First-principles data

Q: What does HSE06 give for GeSi2 (P-3m1) (-1.5% biaxial strain in the (0001) plane)?
A: The theoretical minimum direct band gap is 2.166 eV.

Q: What does HSE06 give for In3Al2P3As2 (Imm2)?
A: The theoretical minimum direct band gap is 1.799 eV.